Computed values

| crystal | symmetry | theory | bulk modulus K [GPa] |
|---|---|---|---|
| AuNa$_{2}$Sb$_{2}$ | No. 12 | r2SCAN+rVV10 | 40 |